{"compound": "Ag2Ga2TeS3", "space_group": "C2", "method": "r2SCAN meta-GGA", "formation energy per atom [eV per atom]": -0.5}
{"compound": "Cd₂TeSe", "space_group": "I4̄2d", "system": "absolute temperature 300 K", "method": "r²SCAN+rVV10", "percentage ratio of third-order to harmonic forces under classical thermal sampling": 24, "four-phonon percentage of the total scattering rate of heat-carrying phonons": 28, "100 × κC/(κP + κC)": 3}